* Sr2Mn2OTe2F2 (space group I4/mmm, No. 139), uniaxial strain ∥ [110]: -0.5%: r²SCAN atomic volume 20 Å³/atom
* IrGe2 (space group Pnnm, No. 58): HSE atomic volume 17 Å³/atom